crystal & space group & method & bulk elastic modulus [GPa] \\
\hline
ordered Sr₀.₅Ca₀.₅AgAs & P3̄m1 & PBEsol & 59 \\
ZnCuNiY & R3m & PBEsol & 94 \\
Hg₂Ca₃As₃P & Cm & PET-OMAD-S (machine-learned potential) & 51 \\
GaScY₂C₂O₂ & P2/m & SevenNet-0 (machine-learned potential) & 123 \\